A neutral Mn vacancy in Cs2TlMnCl6 (space group Fm-3m) (40-atom cell) was studied in r2SCAN+rVV10, where its density of states within about 0.4 eV of the Fermi level equals 0.034 states/eV per atom, its spin polarisation near the Fermi level equals 54.55 %, its net spin moment of the cell equals 15 μB and its largest spin moment on one atom equals 4.385 μB.
Within r2SCAN+rVV10, a Ni substitutional on Ir in TiIrCoAl (space group F-43m, no. 216) (1 in 8) (remark: doubtful: it includes the strain energy of another functional's geometry) is found to have a substitution energy of 1.16 eV.
Fe6Co6NiPt (space group Amm2, no. 38) was studied in EAM (force field), where its volume equals 11.4 Å³/atom.
Within BEEF-vdW, the (001) surface of NbVMo3 (space group Cmcm) (8.8 Å film) is found to have a work function of 4.62 eV.
Sr6Se2Te3S (space group Cm, no. 8) was studied in GGA-PBEsol (remark: doubtful: it relaxed to a cell whose proportions differ from the given one's by over 8%), where its volume equals 32.2 Å³/atom.
BaCaPt2Ga2 (space group P-3m1, no. 164) was studied in TM, where its density of states within about 0.4 eV of the Fermi level equals 0.605 states/eV per atom.
MgZn3Se3Te (space group P3m1, no. 156) was studied in HSE, where its theoretical widest gap near the Fermi level equals 1.512 eV and its theoretical gap between filled and empty levels equals 1.512 eV.
Ca5Ir3S12 (space group P-62m, no. 189) was studied in vdW-DF-cx, where its density of states within about 0.4 eV of the Fermi level equals 0.603 states/eV per atom.